- cubic HfN [Fm3̄m], freestanding 0.68-nm-thick (100)-oriented thin film, 3 atomic layers: r²SCAN (remark: not checked against measurements) excess energy over the bulk crystal (0 K) 0.348 eV/atom, excess energy per nominal surface area (0 K) 1.65 J/m²
- In₂O₃ in the amorphous phase, In atom (bonded to 5 O and 1 H; to 6 O without the defect; 2.08 Å from the defect) at an O vacancy holding one H (charge +1; as H on metal; the missing O was bonded to 4 In; nearest metals In at 2.1 Å, In at 2.1 Å, In at 2.4 Å, In at 2.5 Å and In at 3.5 Å): LAK on r²SCAN geometries (remark: such values missed their lab check, which had only other elements; a learned potential made the glass; the sign means little, as η is near 1) quadrupole coupling C_Q of ¹¹⁵In -154 MHz